First-principles data

With r2SCAN, we obtain for MoIr5 [Cmmm] a mean density of states in a window of roughly ±0.2 eV centred on EF of 0.678 states/eV per atom.
With r2SCAN, we obtain for Pt2 Rb4 S2 Se1 Te1 [Cm] an atomic volume of 29.5 Å³ per atom.
Calculations on Ru1 V5 [Cmmm] (-1.5% biaxial strain in the (100) plane) with HISS+SOC yield a mean density of states in a window of roughly ±0.2 eV centred on EF of 0.553 states/eV per atom, a strain energy Es of 7.812 meV/atom and an average in-plane stress (tensile positive) of -6.950 GPa.
With HSE06, we obtain for As2 Ga2 In1 N1 [Imm2] an atomic volume of 20.0 Å³ per atom.